First-principles data

With r2SCAN+rVV10 shifted to the HSE06 gap, we obtain for SrBaNa2Br6 [R3, #146] a refractive index at 589 nm (across c) of 1.75 and a refractive index at 589 nm (along c) of 1.73. With r2SCAN+rVV10 shifted to the HSE06 gap, we obtain for MgSrBaAsP [Cmc21, #36] a refractive index at 589 nm (along a) of 3.36, a refractive index at 589 nm (along b) of 3.38 and a refractive index at 589 nm (along c) of 3.59. Calculations on InCuBi2Se5 [Cmc21, #36] with r2SCAN+rVV10 shifted to the HSE06 gap yield a refractive index at 589 nm (along a) of 4.98, a refractive index at 589 nm (along b) of 4.72 and a refractive index at 589 nm (along c) of 4.64. With r2SCAN+U shifted to the HSE06 gap, we obtain for Ce2CsCl6 [P-31m, #162] a refractive index at 589 nm (across c) of 1.50 and a refractive index at 589 nm (along c) of 1.63. Calculations on CuSrCsBr4 [P21/m, #11] with r2SCAN+rVV10 shifted to the HSE06 gap yield a refractive index at 589 nm (along b) of 1.82, a refractive index at 589 nm (at 39° from a) of 1.84 and a refractive index at 589 nm (at 17° from c) of 1.86. With r2SCAN shifted to the HSE06 gap, we obtain for Pb3TeO6 [R-3, #148] a refractive index at 589 nm (across c) of 2.35 and a refractive index at 589 nm (along c) of 2.32. With r2SCAN shifted to the HSE06 gap, we obtain for CdRbAsO4 [P21/m, #11] a refractive index at 589 nm (nearly perpendicular to the ab plane) of 1.71, a refractive index at 589 nm (along b) of 1.71 and a refractive index at 589 nm (at 8° from a) of 1.76. With r2SCAN+rVV10 shifted to the HSE06 gap, we obtain for LiPmTe2 [R-3m] a refractive index at 589 nm (across c) of 3.29 and a refractive index at 589 nm (along c) of 3.07.